Calculated properties

The Pt(Hf) defect in HfZrO4 (HZO) (Pc, no. 7) (polar orthorhombic phase, Hf and Zr in alternate (001) planes, charge -3, spin 1/2, about C1 symmetry, nucleus: O with 1 Pt at 2.00 Å, 2 Zr at 2.04 to 2.44 Å and 1 Hf at 2.20 Å, 2.0 Å from the atom with the most spin, mean of 2 alike) was studied in HSE06 hybrid DFT (remark: this charge is never the stable one), where its integrated p spin density inside the atomic PAW sphere equals 0.005 electrons.
Within HSE06 hybrid DFT, the Sn(Hf)-Lu(Hf) complex in monoclinic hafnium oxide (charge +1, spin 1, about C1 symmetry, nucleus: O with 3 Hf at 2.03 to 2.16 Å, 2.79 Å from the atom with the most spin) is found to have an integrated p spin density inside the atomic PAW sphere of 0.044 electrons.
The Se(N) defect in AlN (aluminum nitride) (charge 0, spin 1/2, about Cs symmetry, nucleus: N with 4 Al at 1.86 to 1.90 Å, 1.88 Å from the atom with the most spin, mean of 2 alike) was studied in HSE06 hybrid DFT, where its integrated p spin density inside the atomic PAW sphere equals 0.027 electrons.
The V(O)-Si(Zr) complex in monoclinic zirconia (charge +1, spin 1/2, on the O site with 3 Zr at a mean 2.09 Å, about C1 symmetry, nucleus: O with 1 Si at 1.68 Å and 2 Zr at 2.20 to 2.24 Å, 3.78 Å from the atom with the most spin) was studied in HSE06 hybrid DFT (remark: this charge is never the stable one), where its integrated p spin density inside the atomic PAW sphere equals 0.005 electrons.
The Zr(Si)-Hf(Si) complex in alpha-quartz silica (P3221, no. 154) (charge -1, spin 1/2, about C1 symmetry, nucleus: O with 1 Si at 1.59 Å and 1 Hf at 1.95 Å, 4.65 Å from the atom with the most spin) was studied in HSE06 hybrid DFT (remark: a lower, rearranged state exists), where its integrated p spin density inside the atomic PAW sphere equals 0.012 electrons.
Within HSE06 hybrid DFT, the Mo(Ge) defect in rutile germanium dioxide (P42/mnm, no. 136) (charge 0, spin 1, about D2h symmetry, nucleus: O with 2 Ge at 1.87 Å and 1 Mo at 1.97 Å, 1.97 Å from the atom with the most spin, mean of 2 alike) is found to have an integrated p spin density inside the atomic PAW sphere of -0.015 electrons.